With transition-state theory on r²SCAN+rVV10, we obtain for the reaction O-H* + O-Mg(C5H5)* → (O)2Mg* + CpH (later ligand exchange; following O-H* + MgCp2 → O-Mg(C5H5)* + CpH; the grafted Mg is bonded to one O and one OH of the surface) on amorphous SiO2 with 4.1 OH per nm² (1.45 nm² cell) (remark: this method missed its lab check on barriers; one patch of a glass that a learned potential made; the products lie above the transition state) a log10 of the rate constant of crossing the barrier in s⁻¹ (100 °C) of 6.4, a log10 of the rate constant of crossing the barrier in s⁻¹ (200 °C) of 7.7, a log10 of the rate constant of crossing the barrier in s⁻¹ (300 °C) of 8.6 and a log10 of the rate constant of crossing the barrier in s⁻¹ (400 °C) of 9.2.